Calculated properties

V3O7 (space group P21/m) by r2SCAN+U (remark: the magnetic order is undecided) -> energy gain of the FM state over the most stable alternative spin configuration 1 meV per magnetic atom
ThMnNiGe2 (space group I-4m2) by r²SCAN -> energy gain of the FM state over the most stable alternative spin configuration 91 meV per magnetic atom
CdFeF₄ (space group #15) by r2SCAN+U (remark: the magnetic order is undecided) -> energy gain of the FM state over the most stable alternative spin configuration 0.0 meV per magnetic atom
Li₃V₂O₅ (space group #11) by r2SCAN+U -> energy gain of the FM state over the most stable alternative spin configuration -35 meV per magnetic atom